α-cristobalite SiO2(101) with 4.9 single silanols per nm², band of the Si-O stretch of OH bonded to Si (mixed with the bend of OH bonded to Si; motion of the slab's own bonds; 6 modes per cell) at the reacting site before the step Ru(chd)(CO)3 → Ru(chd)(CO)2* + CO (chd = 1,3-cyclohexadiene), 1.6 nm² cell by r2SCAN+rVV10 → average interatomic distance in the bonds that stretch 1.630 Å, Cartesian IFC between the bonded atoms in the bond direction 26.3 eV/Å², contribution of the assigned motion to the band 55 %